DFT results

Task: estimate the transition-state theory on rev-vdW-DF2//r²SCAN+rVV10 result for the reaction BCl* → B* + Cl* (decomposition of an adsorbed fragment; the group's Cl moves to a surface Ge atom that is two bonds from its site) bridging the two atoms of one dimer (Ge and Ge) on otherwise bare Ge(001)-(2×1) (2.56 nm² supercell) (remark: r2SCAN+rVV10 missed its lab check on barriers).
Answer: log10 of k in 1/s for the activated step at a temperature of 300 °C 3.3, log10 of k in 1/s for the activated step at a temperature of 400 °C 4.7 and log10 of k in 1/s for the activated step at a temperature of 500 °C 5.7

Q: What does transition-state theory on HSE06-D3(BJ)//r²SCAN+rVV10 give for the reaction O-H* + SiH3(NEt2) → O-SiH3* + HNEt2 (first ligand exchange) on OH-terminated α-cristobalite SiO2(101) with 4.9 OH nm⁻² as single silanols (cell area 1.63 nm²) (remark: r2SCAN+rVV10 missed its lab check on barriers)?
A: The common logarithm of the rate coefficient in s⁻¹ for reaction from the adsorbed state at T = 100 °C is 6.8, the common logarithm of the rate coefficient in s⁻¹ for reaction from the adsorbed state at T = 200 °C is 7.8, the common logarithm of the rate coefficient in s⁻¹ for reaction from the adsorbed state at T = 300 °C is 8.5 and the common logarithm of the rate coefficient in s⁻¹ for reaction from the adsorbed state at T = 400 °C is 9.0.

Task: estimate the transition-state theory on HSE06-D3(BJ)//r²SCAN+rVV10 result for the etch step (*N)2(*NH)Si(NH2) + HF(g) + MeOH(g) → (*N)2(*NH)SiF + CH3OH(g) + NH3(g) (HF replacing NH2, with MeOH as the proton's relay) on β-Si3N4(0001) with a NH2 coverage of 6.0 nm⁻² and a NH coverage of 6.0 nm⁻² (1.50 nm² supercell) (remark: r2SCAN+rVV10 missed its lab check on barriers; other bonds change too).
Answer: log10 of the unimolecular rate constant in s⁻¹ at 25 °C, adsorbed state to transition state -10.0, log10 of the unimolecular rate constant in s⁻¹ at 250 °C, adsorbed state to transition state -0.1 and log10 of the unimolecular rate constant in s⁻¹ at 600 °C, adsorbed state to transition state 5.3

Task: estimate the transition-state theory on r²SCAN+rVV10 result for the reaction O-H* + ZnMe2 → O-ZnMe* + CH4 (first ligand exchange) on hydroxylated rutile SnO2(110), with 4.7 terminal OH and 4.7 bridging OH per nm² (1.29 nm² cell) (remark: this method missed its lab check on barriers; sensitive to the slab's thickness).
Answer: log10 of the rate coefficient in s⁻¹ for crossing the barrier out of the adsorbed state at 300 °C 10.0 and log10 of the rate coefficient in s⁻¹ for crossing the barrier out of the adsorbed state at 400 °C 10.4

Q: What does transition-state theory on rev-vdW-DF2//r²SCAN+rVV10 give for the reaction N2H4(g) → N2H3* + H* (dissociative adsorption; N2H3 goes to the Al adatom and H to the N rest atom) at an adatom and the nearest rest atom (bare Al and bare N) on clean AlN(000-1)-(2×2) surface with Al adatoms (1.00 nm² supercell) (remark: r2SCAN+rVV10 missed its lab check on barriers)?
A: The log10 of the rate coefficient in s⁻¹ for crossing the barrier out of the adsorbed state at 1100 °C is 11.3, the log10 of the rate coefficient in s⁻¹ for crossing the barrier out of the adsorbed state at 1350 °C is 11.5 and the log10 of the rate coefficient in s⁻¹ for crossing the barrier out of the adsorbed state at 1600 °C is 11.6.

Q: What does transition-state theory on rev-vdW-DF2//r²SCAN+rVV10 give for the reaction O-H* + Ga(iPr)3 → O-Ga(iPr)2* + C3H8 (first ligand exchange) on β-Ga2O3(010), hydroxylated, terminal OH 5.8 nm⁻², bridging OH 5.8 nm⁻² (1.37 nm² supercell) (remark: r2SCAN+rVV10 missed its lab check on barriers)?
A: The log10 of the rate coefficient in s⁻¹ for crossing the barrier out of the adsorbed state at 100 °C is 3.3, the log10 of the rate coefficient in s⁻¹ for crossing the barrier out of the adsorbed state at 200 °C is 5.4, the log10 of the rate coefficient in s⁻¹ for crossing the barrier out of the adsorbed state at 300 °C is 6.7 and the log10 of the rate coefficient in s⁻¹ for crossing the barrier out of the adsorbed state at 400 °C is 7.7.

Q: What does transition-state theory on r²SCAN+rVV10 give for the reaction Ni(CO)4 → Ni(CO)3* + CO (neutral ligand's displacement) on hydroxylated alpha-Al2O3 (0001) surface with 15.3 bridging OH groups per square nanometre (1.37 nm² supercell) (remark: not checked against measurements)?
A: The log10 of the rate coefficient in s⁻¹ for crossing the barrier out of the adsorbed state at 300 °C is 4.5 and the log10 of the rate coefficient in s⁻¹ for crossing the barrier out of the adsorbed state at 400 °C is 5.9.

Q: What does transition-state theory on rev-vdW-DF2//r²SCAN+rVV10 give for the reaction AlMe2* → AlMe* + Me* (further dissociation; following AlMe3 → AlMe2* + Me*; the grafted Al is bonded to two O and one Zn of the surface) on bare (10-10) surface of wurtzite ZnO (1.34 nm² supercell) (remark: not checked against measurements)?
A: The log10 of k in 1/s for the activated step at a temperature of 100 °C is 9.2, the log10 of k in 1/s for the activated step at a temperature of 200 °C is 10.2, the log10 of k in 1/s for the activated step at a temperature of 300 °C is 10.9 and the log10 of k in 1/s for the activated step at a temperature of 400 °C is 11.4.

Task: estimate the transition-state theory on RPBE//r²SCAN+rVV10 result for the reaction MoCl5 → MoCl4* + Cl* (dissociative adsorption) on bare Ni(111) (0.83 nm² cell) (remark: r2SCAN+rVV10 missed its lab check on barriers).
Answer: log10 of the rate coefficient in s⁻¹ for crossing the barrier out of the adsorbed state at 100 °C 11.3, log10 of the rate coefficient in s⁻¹ for crossing the barrier out of the adsorbed state at 200 °C 11.5, log10 of the rate coefficient in s⁻¹ for crossing the barrier out of the adsorbed state at 300 °C 11.7 and log10 of the rate coefficient in s⁻¹ for crossing the barrier out of the adsorbed state at 400 °C 11.8

Q: What does transition-state theory on RPBE//r²SCAN+rVV10 give for the reaction CH3* + H* → CH2* + H2(g) (elimination from an adsorbed fragment; the group's H leaves with the other site's H) at two neighbouring atoms of a step's edge (C-CH3 and C-H) on otherwise hydrogen-terminated 4H-SiC(0001) surface with steps one bilayer high (2.62 nm² supercell) (remark: not checked against measurements; a lower path may exist; the saddle may be that of another motion)?
A: The log10 of k in 1/s for the activated step at a temperature of 1100 °C is 2.1, the log10 of k in 1/s for the activated step at a temperature of 1350 °C is 4.2 and the log10 of k in 1/s for the activated step at a temperature of 1600 °C is 5.8.

Task: estimate the transition-state theory on rev-vdW-DF2//r²SCAN+rVV10 result for the reaction AsH2C(CH3)3(g) → AsHC(CH3)3* + H* (dissociative adsorption; AsHC(CH3)3 goes to the Ga atom and H to the Sb atom) at two bonded surface atoms (bare Ga and bare Sb) on GaSb(110) surface without adsorbates (1.58 nm² supercell) (remark: r2SCAN+rVV10 missed its lab check on barriers).
Answer: log10 of the rate coefficient in s⁻¹ for crossing the barrier out of the adsorbed state at 400 °C 4.5, log10 of the rate coefficient in s⁻¹ for crossing the barrier out of the adsorbed state at 550 °C 6.0 and log10 of the rate coefficient in s⁻¹ for crossing the barrier out of the adsorbed state at 700 °C 7.1

Task: estimate the transition-state theory on rev-vdW-DF2//r²SCAN+rVV10 result for the etch step (*Ge)GeH3 + *Ge-H → *Ge + *Ge + GeH4(g) (GeH4 leaving, with a neighbour's H; once the site has reacted with 2 H2) on H-covered Si0.5Ge0.5(100) surface (2×1, 1 H on each dimer atom) (cell area 1.22 nm²) (remark: r2SCAN+rVV10 missed its lab check on barriers; one random arrangement of the alloy).
Answer: log (base 10) of the elementary rate constant for barrier crossing, in 1/s, at a temperature of 25 °C -10.9, log (base 10) of the elementary rate constant for barrier crossing, in 1/s, at a temperature of 250 °C -0.3 and log (base 10) of the elementary rate constant for barrier crossing, in 1/s, at a temperature of 600 °C 5.4

Task: estimate the transition-state theory on HSE06-D3(BJ)//r²SCAN+rVV10 result for the etch step (*Si)2(*SiF)SiF → the surface without it + SiF2(g) (SiF2 leaving, with its neighbour's F; doped with As; As in place of a subsurface Si, two bonds from the site) on fluorine-passivated Si(100)-2×1 surface with one fluorine atom on each dimer atom (cell area 1.18 nm²) (remark: r2SCAN+rVV10 missed its lab check on barriers; a state is metallic, and so sensitive to the k-mesh; for the first to leave a perfect terrace; for very heavy doping, and the dopant's effect is uncertain by about 0.1 eV; its electronic state is in doubt; the products lie above the transition state; the saddle may be that of another motion).
Answer: log (base 10) of the elementary rate constant for barrier crossing, in 1/s, at a temperature of 25 °C -51.3, log (base 10) of the elementary rate constant for barrier crossing, in 1/s, at a temperature of 250 °C -22.3 and log (base 10) of the elementary rate constant for barrier crossing, in 1/s, at a temperature of 600 °C -6.9

Q: What does transition-state theory on r²SCAN+rVV10 give for the reaction O-H* + Ti(OiPr)4 → O-Ti(OiPr)3* + iPrOH (first ligand exchange) on hydroxylated monoclinic ZrO2(-111) with 2.3 singly coordinated (terminal) OH, 2.3 bridging OH and 2.3 H2O per nm² (1.33 nm² supercell) (remark: this method missed its lab check on barriers; the products lie above the transition state)?
A: The log10 of the rate coefficient in s⁻¹ for crossing the barrier out of the adsorbed state at 100 °C is 3.8, the log10 of the rate coefficient in s⁻¹ for crossing the barrier out of the adsorbed state at 200 °C is 5.8, the log10 of the rate coefficient in s⁻¹ for crossing the barrier out of the adsorbed state at 300 °C is 7.0 and the log10 of the rate coefficient in s⁻¹ for crossing the barrier out of the adsorbed state at 400 °C is 7.9.

Task: estimate the transition-state theory on RPBE//r²SCAN+rVV10 result for the reaction SH* → S* + H* (decomposition of an adsorbed fragment; the group's H moves to a surface P atom that is three or more bonds from its site, and its S atom bonds to a surface Ga atom that is two bonds from its site) at two bonded surface atoms (Ga-SH and P-H) on (110) surface of GaP, otherwise clean (cell area 1.25 nm²) (remark: r2SCAN+rVV10 missed its lab check on barriers).
Answer: log10 of the rate constant of crossing the barrier in s⁻¹ from the start of the path at 400 °C 6.5, log10 of the rate constant of crossing the barrier in s⁻¹ from the start of the path at 550 °C 7.4 and log10 of the rate constant of crossing the barrier in s⁻¹ from the start of the path at 700 °C 8.1

Task: estimate the transition-state theory on r²SCAN+rVV10 result for the ligand transfer F* + Ga(NMe2)3 → NMe2* + GaF(NMe2)2, which hands NMe2 to a top Al atom (originally bonded to 4 F and 2 O) on AlOF in the amorphous phase (1.39 nm² supercell) (remark: this method missed its lab check on barriers; a higher saddle may lie on the way; a lower path may exist; one site of one small amorphous model; the barrier may be largely the molecule's release from another site; the starting site has a lower form).
Answer: log10 of the unimolecular rate constant in s⁻¹ at 150 °C, adsorbed state to transition state -29.1, log10 of the unimolecular rate constant in s⁻¹ at 250 °C, adsorbed state to transition state -21.3 and log10 of the unimolecular rate constant in s⁻¹ at 350 °C, adsorbed state to transition state -16.0